[r²SCAN] Cu1 Pd2 Zr1 (Pmmn): Pd quadrupolar coupling magnitude = 47.4 MHz, position of the highest-frequency peak in the palladium NQR spectrum = 13.5 MHz, EFG tensor eigenvalue V_zz for Cu = 5.50 ×10²¹ V/m², asymmetry parameter of the electric field gradient at Cu = 0.19, Cu quadrupolar coupling magnitude = 29.3 MHz, position of the highest-frequency peak in the copper NQR spectrum = 14.7 MHz
[r²SCAN] B2 Ni2 Ta1 (I4/mmm): Ni quadrupolar coupling magnitude = 6.16 MHz, position of the highest-frequency peak in the nickel NQR spectrum = 3.12 MHz, EFG tensor eigenvalue V_zz for B = -0.20 ×10²¹ V/m², asymmetry parameter of the electric field gradient at B = 0.06, B quadrupolar coupling magnitude = 0.196 MHz, position of the highest-frequency peak in the boron NQR spectrum = 0.098 MHz
[r²SCAN] CaMg2Ga6 (Immm): Mg quadrupolar coupling magnitude = 3.97 MHz, position of the highest-frequency peak in the magnesium NQR spectrum = 1.18 MHz
[r²SCAN] In1 N2 Ti4 Zn1 (P-6m2): In quadrupolar coupling magnitude = 408 MHz, position of the highest-frequency peak in the indium NQR spectrum = 67.9 MHz, EFG tensor eigenvalue V_zz for N = -0.10 ×10²¹ V/m², asymmetry parameter of the electric field gradient at N = 0.00, N quadrupolar coupling magnitude = 0.050 MHz, position of the highest-frequency peak in the nitrogen NQR spectrum = 0.038 MHz
[r²SCAN] PZT 50/50 (Pb₂ZrTiO₆) (R3m): Ti quadrupolar coupling magnitude = 10.6 MHz, position of the highest-frequency peak in the titanium NQR spectrum = 2.28 MHz
[r²SCAN] Al1 Cu1 Ga1 Mg3 Y3 (P-6): Ga quadrupolar coupling magnitude = 25.3 MHz, position of the highest-frequency peak in the gallium NQR spectrum = 12.7 MHz, EFG tensor eigenvalue V_zz for Al = -0.75 ×10²¹ V/m², asymmetry parameter of the electric field gradient at Al = 0.00, Al quadrupolar coupling magnitude = 2.67 MHz, position of the highest-frequency peak in the aluminum NQR spectrum = 0.802 MHz
[r²SCAN] ThGa2 (I41/amd): Ga quadrupolar coupling magnitude = 9.29 MHz, position of the highest-frequency peak in the gallium NQR spectrum = 4.67 MHz
[r2SCAN+U] Ba1 Mn1 O8 Se2 (R-3): Mn quadrupolar coupling magnitude = 6.09 MHz, position of the highest-frequency peak in the manganese NQR spectrum = 1.83 MHz, EFG tensor eigenvalue V_zz for Se = -0.75 ×10²¹ V/m², asymmetry parameter of the electric field gradient at Se = 0.00